First-principles data

With ωB97X-D3(BJ), we obtain for the gas-phase ligand exchange Ta(CH3)2F3 + Al(CH3)3 → Ta(CH3)3F2 + Al(CH3)2F a reaction entropy ΔSr (298 K, 1 bar) of 5.1 J/(mol K) and a zero-point energy correction to the reaction enthalpy of 0.0 kJ mol⁻¹.
Calculations on the reaction Ti(NMe2)4 → Ti(NMe2)3* + NMe2* (dissociative adsorption) on Ta(110) clean surface (slab model with a 1.23 nm² lateral cell) with r²SCAN+rVV10 (remark: this method missed its lab check on barriers) yield a ΔE‡ (from the adsorbed state) of 0.39 eV, a relative energy of the transition state (zero = separated reactants) of -3.04 eV, a reverse barrier of 0.08 eV and a maximum uphill energy along the reaction pathway, from any state to any later one of 0.39 eV.
Calculations on interstitial H near the interface of ZrO2/SiO2 on Si(001) (0.3 Å into the amorphous SiO2 from interface 4, the lower (001) face of Si against SiO2, bonded to 1 O at charge +1, bonded to 1 Si at charge -1) with HSE06 (remark: one site in one model; its depth differs with its charge; this method missed its lab check) yield an E(+1/-1) − EV, with EV of Si of 0.52 eV, a CTL (+1/-1) depth below the Si CBM of 0.60 eV, a (+1/-1) charge transition level above the a-ZrO₂ VBM of 3.82 eV, a separation between the amorphous ZrO₂ conduction-band edge and the +1/-1 trap level, EC − Et of 1.24 eV, a (+1/-1) charge transition level above the a-SiO₂ VBM of 4.29 eV and a separation between the amorphous SiO₂ conduction-band edge and the +1/-1 trap level, EC − Et of 3.18 eV.
With LDA on r²SCAN+rVV10 geometries, we obtain for a polar Pca2_1 Hf₀.₅Zr₀.₅O₂(111) slab between the (0001) faces of two ruthenium electrodes shorted together (N = 6 cation planes, ordered solid solution, hcp Ru coherently strained to the film, abrupt single-domain slab, P measured from cubic Fm-3m fluorite, one monolayer of Mo in place of the top electrode's first plane, polarized toward the top interface) (remark: not checked against measurements) an out-of-plane electric field in the film (negative when opposite to the polarization) of -2.8 MV/cm.
Calculations on an O atom (neighbours Ga at 1.85 Å (which has 4 O), Zn at 1.86 Å (4 O), In at 2.06 Å (5 O); 2.32 Å from the defect) at an O vacancy (charge +2; the missing O was bonded to 1 In, 2 Ga and 1 Zn; nearest metals In at 2.3 Å, Zn at 2.4 Å, Ga at 2.6 Å, Ga at 2.7 Å and Ga at 3.1 Å) in amorphous In-Ga-Zn oxide (In:Ga:Zn = 3:2:1) with LAK ΔSCF on r²SCAN geometries (remark: not checked against measurements; a learned potential made the glass; without the cell's charged background, about 0.2 eV higher per unit of positive charge) yield a ΔEB(O 1s) with respect to the pristine-film O average of 0.76 eV.
With r²SCAN, we obtain for an In atom (bonded to 6 O at 2.08 to 2.40 Å) in amorphous InZnO_x (In/Zn = 5/1) (defect-free quenched configuration #3) (remark: such values missed their lab check, which had only other elements; a learned potential made the glass) a C_Q(¹¹⁵In) of -269 MHz and an asymmetry parameter of the nuclear quadrupole interaction of 0.80.
Calculations on the band of the Si-O stretch of OH bonded to Si (mixed with the bend of OH bonded to Si; motion of the slab's own bonds; the lower in wavenumber of 2 such; 2 modes per cell) at the reacting site before the step O-H* + Ir(MeCp)(chd) → O-Ir(chd)* + MeCpH (chd = 1,3-cyclohexadiene) on OH-terminated α-cristobalite SiO₂(101) with 4.9 single Si-OH groups per nm² (computational cell 1.6 nm² in area) with rev-vdW-DF2 yield an average length of the stretching bonds of 1.645 angstrom.
With HSE06, we obtain for Te on Si's site next to a vacancy of Si in diamond cubic Si [Fd-3m] (in its lowest form at each charge) (remark: the spin is unsure) a V_rel (q = 0) of -4.1 Å^3, a biaxial strain coefficient of the formation energy, (001) plane, tensile strain positive, charge state q = 0 of 31 meV/%, a dE_f/dε for uniaxial stress ∥ [110] (ε > 0 in tension, q = 0, min. over orientations) of -7 meV/% and a dE_f/dε for uniaxial stress ∥ [110] (ε > 0 in tension, q = 0, max. over orientations) of 36 meV/%.
Calculations on a free-standing 0.66 nm thick (112) film of NbP [I41md] (6 atomic layers, unlike faces with the top one Nb-terminated, with 3.4 O atoms/nm² adsorbed in an ordered layer on the top face, 300 K, current along [11-1]) with PBEsol on rescaled r²SCAN geometries (remark: not checked against measurements; for the clean film: functionals differ widely on its moments) yield a ballistic conductance ratio G/G_clean (same crystallographic direction) of 0.633.
With HSE06 on r²SCAN geometries, we obtain for an O atom (bonded to 2 In and 2 Zn; to 1 In and 3 Zn without the defect; 2.99 Å from the defect) at an O vacancy holding two H (charge +2; as one H on metal and a hydroxyl; the missing O was bonded to 4 Zn; nearest metals Zn at 1.9 Å, Zn at 1.9 Å, Zn at 2.1 Å, Zn at 3.2 Å and Zn at 3.4 Å) in amorphous InZnO_x (In/Zn = 1/3) (remark: such values missed their lab check; a learned potential made the glass; the sign means little, as η is near 1) a ¹⁷O quadrupolar coupling constant C_Q of -1.28 MHz.
Calculations on O-deficient site (V_O) with 2 F added, close to the monoclinic HfO₂(001)/a-SiO₂ interface (interface 1, 0.7 Å deep in the monoclinic HfO₂) with HSE06 (remark: one site in one model; shallow levels aren't counted; includes a wider rearrangement of the stack) yield a most stable charge state for EF at the valence band maximum of monoclinic HfO₂ of 2 e and a most stable charge state with the Fermi level at the conduction-band minimum of monoclinic HfO₂ of 0.00 e.
With r²SCAN+rVV10, we obtain for a surface O atom (bonded to 3 Hf, and to Zr of the adsorbate; 1.2 Å below the adsorbate-free surface's top heavy atom) beside the adsorbed product of the step O-Zr(C5H5)(NMe2)2* + H2O → O-Zr(C5H5)(NMe2)(OH)* + HNMe2 (earlier: ZrCp(NMe2)3 binds at O-H and loses NMe2 as HNMe2) on HfO₂(1̄11) (monoclinic, hydroxylated, 2.3 terminal OH nm⁻² + 2.3 bridging OH nm⁻²) (adsorbate coverage of 0.76 per nm²) (remark: the product may have lower forms) a shortest O–Hf bond length of 2.18 angstrom, a maximum bond distance r_max(O–Hf) of 2.28 angstrom and an O–Zr bond length to the adsorbate of 2.20 angstrom.
Calculations on an O atom (bonded to 1 Ga and 2 Zn; 2.86 Å from the defect) at an O vacancy holding one H (charge +1; as H on metal; the missing O was bonded to 2 In and 2 Zn; nearest metals Zn at 2.0 Å, In at 2.1 Å, In at 2.4 Å, Zn at 2.5 Å and Zn at 3.5 Å) in amorphous In-Ga-Zn oxide (In:Ga:Zn = 2:1:3) with LAK on r²SCAN geometries (remark: such values missed their lab check; a learned potential made the glass) yield a ¹⁷O quadrupolar coupling constant C_Q of 4.24 MHz.
Calculations on the band of the antisymmetric deformation of CH3 bonded to N (4 modes per cell) at the reacting site after the step SiMe3(NMe2) → SiMe3* + NMe2* on bare Au(111) surface (computational cell 1.2 nm² in area) with PBEsol (remark: such values missed their lab check in r2SCAN+rVV10; the real surface's full reconstruction is left out; the product may have lower forms) yield a harmonic vibrational frequency (intensity-weighted average) of 1395 cm^-1.
Calculations on rock salt GaN with Zn on 8.33% of the cation sites and Sn on 8.33% of the cation sites (stress-free, one quasi-random Ga40Zn4Sn4N48 cell) with LDA (remark: the same calculation in r2SCAN+rVV10 missed its lab check) yield a total energy difference with respect to the wurtzite phase of 779.3 meV per formula unit.
With PW6B95-D3(BJ)//ωB97X-D3(BJ), we obtain for the gas-phase protolysis ScCl3 + CH3CH2OH → Sc(CH3CH2O)Cl2 + HCl (remark: the same calculation in ωB97M-V missed its lab check on transition metals' reaction enthalpies) a reaction enthalpy ΔHr (298 K) of 9.8 kJ mol⁻¹.
With HSE06, we obtain for O-site N near the a-Al₂O₃/a-InGaZnO₄ interface (mixed Al/Ga/In coordination (1/1/1), 0.6 Å inside a-InGaZnO₄ from interface 2) (remark: one site in one model; includes a wider rearrangement of the stack; not converged with the cell's size; an unsure charge correction; its depth differs with its charge; this method missed its lab check) a spacing of the (q/q−1) and (q+1/q) charge transition levels, U_eff = ε(q/q−1) − ε(q+1/q), at q = +4 of 0.60 eV and a spacing of the (q/q−1) and (q+1/q) charge transition levels, U_eff = ε(q/q−1) − ε(q+1/q), at q = +3 of -0.93 eV.
With r²SCAN, we obtain for wurtzite GaN co-doped with Ca (16.7% of cation sites) and Zr (16.7% of cation sites) ((0001) film, +2% biaxial strain, one Ga₃₂Ca₈Zr₈N₄₈ SQS) (remark: not checked against measurements) a cell parameter a of 3.430 angstrom and a lattice parameter c of 5.199 angstrom.
Calculations on a wurtzite Al₀.₈₆Sc₀.₁₄N(0001) film sandwiched between two Ir(111) electrodes under short-circuit boundary conditions (thickness 8 cation layers, zigzag-chain ordering of the minority cation, fcc-Ir strained to the film's in-plane lattice, single domain, abrupt interfaces, P pointing from the first layer to the last) with r²SCAN+rVV10 (remark: not checked against measurements) yield an out-of-plane polar displacement of cations relative to anions in cation layer 1 of 0.51 angstrom, an out-of-plane polar displacement of cations relative to anions in cation layer 2 of 0.57 angstrom, an out-of-plane polar displacement of cations relative to anions in cation layer 3 of 0.56 angstrom, an out-of-plane polar displacement of cations relative to anions in cation layer 4 of 0.56 angstrom, an out-of-plane polar displacement of cations relative to anions in cation layer 5 of 0.56 angstrom and an out-of-plane polar displacement of cations relative to anions in cation layer 6 of 0.56 angstrom.
Calculations on the gas-phase dissociation Zr(NHtBu)(OMe)3⁻ → Zr(OMe)3 + NHtBu⁻ with ωB97M-V//ωB97X-D3(BJ) (remark: not checked against measurements; the ion is at best metastable) yield a dissociation energy at 0 K of 2.77 eV.
With B2GP-PLYP-D3(BJ)//ωB97X-D3(BJ), we obtain for the gas-phase ion-pair formation e⁻ + SnH3(hmds) → SnH3⁻ + hmds⁺ (rearranged) + e⁻ (hmds: bis(trimethylsilyl)amido) (remark: not checked against measurements) a thermochemical threshold at 0 K of 7.28 eV.
With PBEsol (partly with r²SCAN force constants) + T-matrix and Boltzmann transport, we obtain for Ge on Zn's site in zinc-blende ZnSe [F-43m] (charge +2, no free-carrier scattering, 1e20 defects/cm³, 300 K, relaxation-time approximation) (remark: the same calculation in r2SCAN missed its lab check on dopants that give free carriers; the defect's scattering is probably a little low; the change in the bonds probably reaches beyond the atoms calculated) a phonon frequency at 50% cumulative lattice thermal conductivity of 1.1 THz and a MFP below which phonons contribute 50% of the lattice thermal conductivity of 210 nm.
With CCSD(T)//ωB97X-D3(BJ), we obtain for the gas-phase dissociative ionization e⁻ + As(OEt)3 → As(OEt)2⁺ + OEt + 2 e⁻ (remark: not checked against measurements; a structure keeps a stray imaginary mode) a thermochemical threshold at 0 K of 10.16 eV.
With HSE06 on r²SCAN geometries, we obtain for an O atom (bonded to 3 In and 1 Zn; 2.93 Å from the defect) at an O vacancy (charge +2; the missing O was bonded to 3 In; nearest metals In at 2.3 Å, In at 2.4 Å, In at 2.5 Å, Zn at 3.2 Å and In at 3.4 Å) in amorphous In-Ga-Zn oxide (In:Ga:Zn = 2:1:2) (remark: such values missed their lab check; a learned potential made the glass; includes a lasting rearrangement of the glass; the sign means little, as η is near 1) a ¹⁷O quadrupolar coupling constant C_Q of 2.41 MHz.
Calculations on a polar o-phase (Pca21) Hf₀.₅Zr₀.₅O₂ (010) film with 6 layers of metal ions and vacuum on both sides (polar axis c, Hf and Zr in alternate planes, 2×1 cell, bare, doped with 2 N for O and 1 O vacancy per 53 Å² cell, dopants in the outermost cation layer) with PBEsol on r²SCAN+rVV10 geometries (remark: not checked against measurements) yield a N dopant formation energy with NH₃ as the source and H₂O as the sink of 2.392 eV per N and a change in the vacuum level difference across the slab relative to the undoped slab (surface closer to the dopants minus surface farther away) of -0.60 eV.
With harmonic transition-state theory on rev-vdW-DF2, we obtain for AlCl₃* dissociation to AlCl₂* and Cl* on the Al/Rh-terminated RhAl(110) surface with 15.8 preadsorbed Rh atoms per nm² (slab area 1.01 × 10⁻¹⁴ cm² per cell) (remark: this method missed its lab check on clean surfaces' barriers; an adsorbed state may be short-lived; may be too fast, as any rise to the separated fragments isn't counted) a log10 of the rate constant of the forward reaction in s⁻¹ at 200 °C of 11.6, a log10 of the rate constant of the forward reaction in s⁻¹ at 300 °C of 11.8 and a log10 of the rate constant of the forward reaction in s⁻¹ at 400 °C of 11.9.
With RPBE ΔSCF on r²SCAN+rVV10 geometries, we obtain for a surface Ni atom (bonded to 9 Ni, and to Cl of the adsorbate; level with the adsorbate-free surface's top heavy atom; one of 3 alike) beside reacted MoO2Cl2 (split into ClMoO2 (on Ni) and Cl (on Ni)) on pristine Ni(111) (adsorbate coverage of 1.20 per nm²) (remark: its lab check passed, but had no case like this; other products may be lower; about the mean of a spin-split line) a ΔBE(Ni 2p3/2) vs. the substrate peak of -0.23 eV.
With TASK, we obtain for a complex of one nitrogen vacancy and 2 fluorine atoms near the interface of Si₃N₄ on the polar surfaces of GaN (Si₃N₄/GaN interface #2 (N-polar, (0001̄)), 1.4 Å on the amorphous Si₃N₄ side) (remark: one site in one model; one charge is only metastable; the glass itself may hold the carrier; the same calculation in HSE06 missed its lab check) an energy of the +2/+1 transition level relative to the valence-band edge of GaN of 0.14 eV.
With r²SCAN molecular dynamics, we obtain for the recoil ejection of S from the surface of bare zinc-blende ZnS(110) (S atom 2.05 Å below the topmost atom, with 4 S-Zn bonds to the surface, 10.14 eV recoil along the outward surface normal, 1.22 nm² cell, 0 K, single trajectory) a kinetic energy of the sulfur atom's motion normal to the surface at 72.05 fs into the trajectory of 1.84 eV, a kinetic energy of the sulfur atom's motion normal to the surface at 85.91 fs into the trajectory of 1.62 eV, a kinetic energy of the sulfur atom's motion normal to the surface at 103.64 fs into the trajectory of 1.38 eV, a kinetic energy of the sulfur atom's motion normal to the surface at 122.66 fs into the trajectory of 1.16 eV, a kinetic energy of the sulfur atom's motion normal to the surface at 139.52 fs into the trajectory of 1.01 eV and a kinetic energy of the sulfur atom's motion normal to the surface at 160.83 fs into the trajectory of 0.88 eV.
Calculations on interstitial Ni (Niᵢ) in orthorhombic TiSi₂ [Cmcm] with r²SCAN (remark: not checked against measurements) yield a heat of solution of Ni from bulk nickel of -0.09 eV.
With LDA + Kubo-Greenwood on PBEsol geometries, we obtain for antisite disorder in CoSi2 [Fm-3m] (long-range order parameter 0.89, where 1 is ordered and 0 random, begun with parallel moments, atoms at rest, averaged over directions, two spin channels in parallel) (remark: not checked against measurements; spin mixing could raise it) a residual (zero-temperature) resistivity of 92.3 μΩ cm.
Calculations on oxygen vacancy in amorphous In–Al–Zn–O (In:Al:Zn = 3:1:2) (site-averaged value) with HISS + transition-state theory with r²SCAN prefactors (remark: a learned potential made the glass; not checked against measurements; leaves out hops that are too fast for the theory, which lowers the mean) yield a log10 of the vacancy jump rate in Hz at 400 °C, lowest-barrier jump, charge state +2 of 7.7.